DFT results

crystal, symmetry, system, method, remark, result
LaZn2AlGe (lanthanum zinc aluminum germanide), "Imm2, orthorhombic", -, PBEsol, -, B0 83 GPa
Ga4NP2Sb, P3m1, -, RPA@r2SCAN, -, ΔEf -0.17 eV/atom
Ga2ZnSeSTe2, "P1, triclinic", -2% (100) biaxial strain, PBEsol, -, "energy relative to the unstrained structure 4.906 meV atom⁻¹; average in-plane normal stress (+ tensile, − compressive) -1.552 GPa"
Cs2Co4Se3S, Amm2, -, HSE06, doubtful, atomic volume 23.9 Å^3/atom